Mg3Be3NiO8 (C2/m) | HSE12 (remark: doubtful) | me* 0.87 m0
monoclinic Bi6Sn3Ce2La (C2/m) | DFT (PBEsol) | ρ_calc 10.05 g cm⁻³ | average distance from each atom to its closest neighbor 3.340 Å | a-axis lattice constant 11.61 Å | unit cell dimension b 6.956 Å | unit cell dimension c 8.319 Å | β angle of the conventional unit cell 92.85 degrees
BaPt2In (P63/mmc), (10-10) surface, 8.0 Å film | HSE06 hybrid DFT | theoretical electronic band gap 0.0 eV
tetragonal NiPt2Fe3(101) surface (P4/mmm), 10.3 Å thick | EAM (force field) | E_surf 2.5 J m⁻²
hexagonal Al4Pd2Sc3 (P-6) | MS-PBEl | theoretical electronic band gap 0.0 eV
monoclinic In5Zn2Hf4 (P2/m) | rVV10 | density of states N(E) averaged over approximately EF ± 0.4 eV 0.437 states/eV per atom
orthorhombic Pt3Pd2Fe4 (Fmm2) | r2SCAN+rVV10 | density of states N(E) averaged over approximately EF ± 0.4 eV 0.705 states/eV per atom | spin polarization near the Fermi level -51.85 %
orthorhombic Hg3STe2(100) surface (Imm2), 6.7 Å thick | r2SCAN meta-GGA | IP 5.3 eV
hexagonal PtIrTi (P63/mmc) | r2SCAN+D3(BJ)-ATM+SOC (remark: doubtful: it includes the strain energy of another functional's geometry) | ΔEf -0.8 eV atom⁻¹
trigonal Ga2Pd2ScLa(10-10) surface (P-3m1), 11.5 Å thick | r2SCAN+SOC | work function 4.3 eV
monoclinic YHOSe(010) surface (P21/m), 17.8 Å thick | TASK | IP 4.9 eV
MgCd3Te4 (Pmm2), Ga substituting for Cd (site 1 of 2), 1 in 12 | MACE-MPA-0+D3(BJ) (machine-learned potential) | energy of substitution 0.6 eV
trigonal IrTiP (P31m), Te_{P} center (9-fold site), on 1 of 9 sublattice sites | HSE06 hybrid DFT | theoretical ε(lowest unoccupied) − ε(highest occupied) 0.000 eV
monoclinic TaSe4 (C2/c), neutral Se_{Ta} center, 30 atoms/cell | DFT (PBEsol) | density of states N(E) averaged over approximately EF ± 0.4 eV 0.281 states/eV per atom
Ag2Te2Se (P-1), P substituting for Te, 1 in 14 | DFT (PBEsol) | energy of substitution 0.5 eV
orthorhombic Pd2ZrSi2 (Cmc21) | r2SCAN meta-GGA | a-axis lattice constant 3.837 Å | unit cell dimension b 11.24 Å | unit cell dimension c 7.340 Å | ρ_calc 7.558 g cm⁻³ | average distance from each atom to its closest neighbor 2.443 Å | minimum nearest-neighbour distance 2.311 Å
tetragonal ordered BaSe0.5Te0.5 (P4/mmm) | r2SCAN meta-GGA | volume per atom 41 Å³/atom
monoclinic MoNbSe4 (C2/m) | rev-vdW-DF2 | volume per atom 21 Å³/atom
rhombohedral Al2Cu5(10-11) surface (R-3m), 11.5 Å thick | r2SCAN meta-GGA | average distance from each atom to its closest neighbor 2.479 Å | separation of the film's two opposite outermost atomic planes 10.48 Å | minimum nearest-neighbour distance 2.430 Å
rhombohedral Bi2PtSe (R-3m) | r2SCAN meta-GGA | density of states N(E) averaged over approximately EF ± 0.4 eV 0.466 states/eV per atom
trigonal Ga2Cu2ScY (P-3m1) | PET-MAD-S 1.6 (machine-learned potential) | bulk modulus 85 GPa
tetragonal Co4HfAs2 (P42/mnm) | r2SCAN meta-GGA | magnetic moment 0.8 Bohr magnetons per atom
monoclinic ordered Hf0.6Ti0.4Se2 (C2/m), ultrathin sheet, 1L nanosheet | r2SCAN+D3(BJ) | electron affinity 5.4 eV
tetragonal Mg4Rb3CsP4 (I4mm) | r2SCAN meta-GGA | me* 0.29 m0